Computed values

H-terminated Si0.75Ge0.25(001)-(2×1) apart from the reaction site, pseudomorphically strained to Si (−1.0%), reaction Ge2H6(g) → GeH3* + GeH3* (dissociative adsorption; GeH3 goes to the Ge atom and GeH3 to the Si atom) at the two atoms of one dimer (bare Si and bare Ge), 2.36 nm² surface cell by RPBE//r2SCAN+rVV10 (remark: not checked against measurements; one random arrangement of the alloy; other bonds change too; the product isn't quite the equation's) → overall reaction energy, from the separated reactants to the product -0.23 eV
the gas-phase dissociation GeFBr2 → GeBr2 + F by CCSD(T)//ωB97X-D3(BJ) (remark: not checked against measurements) → bond dissociation energy at 0 K 3.27 eV
zinc-blende gallium antimonide, Ru substitutional on Ga (RuGa) by HSE06 (remark: an unsure finite-size correction; unreliable, as a larger cell changes the relaxation energy greatly) → lattice relaxation energy for electron capture by the +1 charge state 0.16 eV, mean phonon energy E_ph for capture of an electron by the +1 charge state 16 meV
Au_ads on the Se surface of free-standing monolayer 2H-MoSSe (Janus) by rev-vdW-DF2 (remark: not checked against measurements) → binding energy of the free neutral atom to the sheet (positive if bound) 0.91 eV